Computed values

1. monoclinic ZrO2 (P21/c), F on O's site next to F on O's site, charge +1, spin 1/2, on the O site with 3 Zr at a mean 2.09 Å and the O site with 3 Zr at a mean 2.09 Å, about C1 symmetry, nucleus: Zr with 7 O at 2.05 to 2.25 Å, 3.34 Å from the atom with the most spin: DD-PBE0 on HSE06 geometries (remark: hardly checked against measurements for such a metal; the orbital term is left out, and may be large; the isotropic part lacks core polarization) anisotropic component (A∥ − A_iso)/2 of the ⁹¹Zr hyperfine tensor 0.96 MHz